First-principles data

| formula | symmetry | case | functional | remark | result |
|---|---|---|---|---|---|
| monoclinic (P21/c) HfO2 with La on 6.25% of the cation sites and V on 6.25% of the cation sites | - | stress-free, one quasi-random Hf28La2V2O64 cell | HSE06 on r²SCAN+rVV10 geometries | not checked against measurements | computed band-gap energy (counting any defect levels) 3.34 eV |
| HN(CH₃)₂ at Al-terminated ZrAl₃(110) (D0₂₃ phase) | - | - | detailed balance with unit sticking on rev-vdW-DF2 | this method missed its lab check on binding energies | log₁₀ of the desorption rate coefficient in s⁻¹ at 200 °C 4.5; log₁₀ of the desorption rate coefficient in s⁻¹ at 300 °C 6.5; log₁₀ of the desorption rate coefficient in s⁻¹ at 400 °C 8.0 |
| hydroxylated (101) face of α-cristobalite (SiO₂) bearing 4.9 Q³ silanols per nm² | - | etch step (*NH)2(*O)SiF + H(g) → (*NH)2SiHF + *O• (H• breaking the Si-O back bond, from the Si side; NH in place of two of the site's O neighbours), 1.63 nm² surface cell | transition-state theory on RPBE//r²SCAN+rVV10 | r2SCAN+rVV10 missed its lab check on barriers; a lower path may exist; semilocal DFT tends to lower or remove radicals' barriers; the saddle may be that of another motion | base-10 logarithm of the reaction rate in s⁻¹ per unoccupied site, starting from the gaseous reactant at 1 Torr and 25 °C -29.6; base-10 logarithm of the reaction rate in s⁻¹ per unoccupied site, starting from the gaseous reactant at 1 Torr and 250 °C -14.8; base-10 logarithm of the reaction rate in s⁻¹ per unoccupied site, starting from the gaseous reactant at 1 Torr and 600 °C -6.9 |
| amorphous Ga-Zn oxide (Ga:Zn = 1:1) | - | Ga atom (bonded to 4 O; 2.06 Å from the defect) at an O vacancy (charge +2; the missing O was bonded to 2 Ga and 1 Zn; nearest metals Zn at 1.5 Å, Ga at 2.1 Å, Ga at 2.9 Å, Zn at 3.1 Å and Ga at 3.3 Å) | LAK on r²SCAN geometries | such values missed their lab check; a learned potential made the glass; includes a lasting rearrangement of the glass | ⁷¹Ga quadrupolar coupling constant C_Q 15.0 MHz |
| TS of the ligand exchange Co(CH₂CHCH₂)(CO)₃(g) + SiH₂I₂(g) → CoI(CO)₃(g) + SiH₂ICH₂CHCH₂(g) | - | singlet reaction channel | ωB97X-D3(BJ) | - | d(Co–C) of the breaking bond 2.25 angstrom; Mayer bond index of the breaking Co···C bond 0.80; d(Si–I) of the breaking bond 2.78 angstrom; Mayer bond index of the breaking Si···I bond 0.64; length of the developing cobalt–iodine bond 3.41 angstrom; Mayer bond order between the bond-forming Co and I atoms 0.19 |
| theta-alumina | - | pair made of a F-on-O substitution and a F-on-O substitution, charge +1, spin 1/2, on the O site with 3 Al at a mean 1.83 Å and the O site with 3 Al at a mean 1.79 Å, about C1 symmetry, nucleus: O with 3 Al at 1.75 to 1.86 Å, 3.39 Å from the atom with the most spin | DFT-HSE06 | this charge is never the stable one | principal component of A(¹⁷O) with the smallest absolute value -60.9 MHz; ¹⁷O principal hyperfine coupling constant (middle by magnitude) -61.3 MHz; ¹⁷O HFC principal value Aii (greatest in magnitude) -81.2 MHz; A_iso^core(¹⁷O) 4.09 MHz |
| a free-standing (-111) film of 5 cation layers cut from monoclinic (P21/c) Hf0.5Zr0.5O2 | - | Hf and Zr in alternate planes, with 4 × (O replaced by NH) on each face per 44 Å² cell | one-shot HSE06 on r²SCAN+rVV10 orbitals and geometries | not checked against measurements; sensitive to the arrangement of H; the k-mesh can miss a band edge | ionisation energy (mean of both faces) 5.34 eV; E_vac − E_CBM averaged over both faces 0.76 eV |
| monoclinic zirconia | P2₁/c, No. 14 | Pt-on-Zr substitution, total magnetic moment 1 μB for q = -3 and 0 μB for q = -4, metastable configuration at q = -3 | DFT-r2SCAN | it has rearranged away from the named sites; one charge is never the lowest (negative U); the host also self-traps holes; such barriers missed their lab check, and real ones can be far lower | hole capture barrier Eb (classical, CCD, initial charge state q = -4) 1.41 eV; hole capture barrier from Marcus theory (initial charge state -4) 0.49 eV |
| reaction Ru(tmm)(CO)3* → Ru(tmm)(CO)2* + CO* on Ru(10-15) precovered with 11.8 H per nm² | - | 1.69 nm² cell, tmm: trimethylenemethane | harmonic transition-state theory on r²SCAN+rVV10//rev-vdW-DF2 | the same calculation in rev-vdW-DF2 missed its lab check on clean surfaces' barriers; a ligand is bound by another atom than usual; may be too fast, as any rise to the separated fragments isn't counted | decadic logarithm of the forward rate coefficient in s⁻¹ at 200 °C 12.5; decadic logarithm of the forward rate coefficient in s⁻¹ at 300 °C 12.6; decadic logarithm of the forward rate coefficient in s⁻¹ at 400 °C 12.6 |
| C interstitial (C_i) near the interface, nitrided SiO₂ on 4H-SiC polar faces | - | 1.8 Å into the amorphous SiO2 from interface 1, the Si face, (0001), of 4H-SiC against nitrided SiO2, bonded to 1 C + 1 H at charge +2, bonded to 1 C + 2 Si at charge -2 | DFT-HSE06 | one site in one model; one charge is only metastable; not converged with the cell's size; this method missed its lab check | vertical (-2 → -1) level relative to the valence band maximum of 4H-SiC 2.62 eV; reorganisation energy released in charge state -1 after vertical charge transition from -2 0.72 eV; configuration coordinate displacement ΔQ for the -1/-2 transition 1.6 amu^½ Å |
| clean Al(111) surface | - | surface Al atom (bonded to 9 Al, and to Cl of the adsorbate; 0.1 Å above the adsorbate-free surface's top heavy atom) beside the adsorbed product of the step BCl3 → BCl2* + Cl*, adsorbate coverage of 0.91 per nm² | RPBE ΔSCF on r²SCAN+rVV10 geometries | its lab check passed, but had no case like this; the product may have lower forms | EB(Al 2p3/2) (EF = 0, calibrated to one experimental line) 73.09 eV; XPS chemical shift of Al 2p3/2 from the substrate component 0.44 eV |
| non-crystalline In–Ga–Zn oxide with [In]:[Ga]:[Zn] = 1:3:6 | - | O atom (bonded to 4 Zn at 1.94 to 2.05 Å), quenched structure 7, no defects | r²SCAN with semicore states | such values missed their lab check; a learned potential made the glass | ¹⁷O quadrupolar coupling constant C_Q -1.78 MHz |
| amorphous InGaO_x (In/Ga = 2/1) | - | O atom (bonded to 1 In and 2 Ga; 2.75 Å from the defect) at an O vacancy holding one H (charge +1; as H on metal; the missing O was bonded to 1 In and 2 Ga; nearest metals Ga at 1.8 Å, Ga at 2.0 Å, In at 2.6 Å, In at 3.3 Å and In at 3.3 Å) | LAK on r²SCAN geometries | such values missed their lab check; a learned potential made the glass | ¹⁷O quadrupolar coupling constant C_Q 5.07 MHz |
| P21/c Hf₀.₂₅Zr₀.₇₅O₂ with 6.25% of the cations replaced by Ca, charge-balanced by O vacancies at 3.12% site concentration | - | relaxed lattice parameters and positions (zero stress), one Zr₂₃Hf₇Ca₂O₆₂ SQS, no configurational averaging | r²SCAN+rVV10 | not checked against measurements | ⟨ε∞⟩ 4.68 |
| amorphous GaZnO_x (Ga/Zn = 2/1) | - | Ga atom (bonded to 4 O; 2.36 Å from the defect) at interstitial H (charge -1; as a hydroxyl; nearest metals Zn at 2.3 Å, Ga at 2.4 Å, Ga at 2.5 Å, Ga at 2.7 Å and Ga at 2.8 Å) | DFT-r2SCAN | such values missed their lab check; a learned potential made the glass; metals trap two of the electrons; includes a lasting rearrangement of the glass | ⁷¹Ga quadrupolar coupling constant C_Q -28.9 MHz; electric field gradient asymmetry parameter 0.16 |
| SiH₂Cl₂* → SiH₂Cl* + Cl* on Co/Si-terminated CoSi(100) with 2.6 acac per nm² | - | 1.56 nm² cell, acac: acetylacetonate | optB88-vdW//rev-vdW-DF2 | the same calculation in rev-vdW-DF2 missed its lab check on clean surfaces' barriers; the barrier may be too low, as DFT didn't follow the whole path | reverse barrier referenced to the products adsorbed separately 1.49 eV; Ea,app (from the gas-phase reactant) 0.45 eV |
| Cl adsorbed on clean Co(0001), coverage 14.3 nm⁻² | - | 0.63 nm² surface cell | r²SCAN+rVV10 | a rebuilt layer, which a real surface needn't reach | broken backbonds per supercell 9 |
| the gas-phase protolysis Ir(acac)(CO)2 + CH3SH → Ir(CH3S)(CO)2 + Hacac | - | Hacac: acetylacetone (enol), acac: acetylacetonate | transition-state theory with Eckart tunneling on PW6B95-D3(BJ)//ωB97X-D3(BJ) | the same calculation in ωB97M-V missed its lab check on rates; in ωB97M-V at 300 °C it's limited by the products' separation, so only an upper bound; part of the path wasn't followed, so the barrier may be higher | common logarithm of the high-pressure limiting rate coefficient in cm³ molecule⁻¹ s⁻¹ at 100 °C -21.6; common logarithm of the high-pressure limiting rate coefficient in cm³ molecule⁻¹ s⁻¹ at 200 °C -18.8; common logarithm of the high-pressure limiting rate coefficient in cm³ molecule⁻¹ s⁻¹ at 300 °C -17.4; common logarithm of the high-pressure limiting rate coefficient in cm³ molecule⁻¹ s⁻¹ at 400 °C -16.7 |
| Al(CH3)Cp adsorbed on Al/Ru-terminated RuAl(110) | - | - | rev-vdW-DF2 | an adsorbate's ring lies on the surface, and has nearly left its metal; some starts fell apart, so it may be short-lived | closest Al(ads)–Ru(surf) contact 2.53 angstrom; shortest bond from adsorbate Al to surface Al 2.61 angstrom; closest C(ads)–Ru(surf) contact 2.23 angstrom; closest C(ads)–Al(surf) contact 2.27 angstrom; longest intra-adsorbate Al-C bond length 2.22 angstrom; length of the longest C-C bond within the adsorbed species 1.52 angstrom |
| reaction MoCp(CO)2(NO)* → Mo(CO)2(NO)* + (Cp)* on Mo(321) precovered with 10.8 NH per nm² | - | surface cell area 1.67 nm² | harmonic transition-state theory on rev-vdW-DF2 | this method missed its lab check on clean surfaces' barriers; the barrier may be far too high, as the path may not begin at the reactant's lowest pose; only an estimate, as no saddle converged; may be too fast, as any rise to the separated fragments isn't counted | log10 of the reactive uptake coefficient at 300 °C, excluding site blocking by the layer -9.2 |
| magnesium oxide | Fm3̄m, No. 225 | Ga-on-Mg substitution, total magnetic moment 1 μB for q = 0 and 0 μB for q = -1 | HISS | one charge is never the lowest (negative U) | configuration coordinate displacement ΔQ for the 0/-1 transition 1.50 amu^½ Å; largest atom displacement on changing charge state, 0/-1 0.13 angstrom |
| amorphous InGaZnO₄ capped with amorphous SiO₂ (model no. 2) | - | Si atom (bonded to 4 O at 1.59 to 1.68 Å; 2.3 Å from the defect's centre; 2.5 Å into the amorphous SiO2 from the interface) at interstitial H (charge +1; 2.8 Å into the amorphous SiO2 from the interface) in a stack | r²SCAN ΔSCF on HSE06 geometries | atoms' shifts narrowly missed their lab check; one small model of the interface; the frozen core made Si's shifts 12% too large in test molecules | Si 2p core-level shift with respect to the mean binding energy in the interior of a-SiO₂ without the defect 0.48 eV |
| transition state for conversion of SiF₄ and H₂O₂ into SiF₃OOH and HF by homogeneous vapor-phase protonolysis | - | singlet reaction channel | ωB97X-D3(BJ) | - | modulus of the imaginary frequency ω‡ 787 cm⁻¹; Hirshfeld group charge Q of the atoms originating from the first reactant -0.17 e |
| non-crystalline In–Ga–Zn oxide with [In]:[Ga]:[Zn] = 1:4:1 | - | Zn atom (bonded to 4 O at 1.91 to 2.08 Å), quenched structure 7, no defects | r²SCAN with semicore states | such values missed their lab check; a learned potential made the glass | ⁶⁷Zn quadrupolar coupling constant C_Q 49.9 MHz |